Formula	Symmetry	Theory	Remark	Result
Al2Ge4O11	#2	HSE06+D3(BJ)	without LO-TO splitting	highest Γ-point phonon frequency 1069 cm^-1
GaGe2P	#122	PBEsol	-	enthalpy of formation -0.05 eV/atom